crystal, symmetry, system, method, DOS near E_F (about ±0.4 eV) [states/eV per atom]
Al2AsSb, No. 8, -, optB88-vdW, 0.308
In2Al2NAs3, No. 38, "Cd_In (next to 2 As and 2 N), dopant: Cd, 25%", HSE06, 0.172